Simulation summary

Ni2ZrSn (space group Fm-3m) by r2SCAN meta-GGA → phonon energy below which half of the resistivity at 77 K lies 7.3 meV